DFT results

r²SCAN predicts that neutral interstitial fluorine in Cs<sub>2</sub>Tl<sub>3</sub>Br<sub>5</sub> (C2/m, #12) (30-atom supercell, elemental reference states) has an energy of formation of -1.51 eV.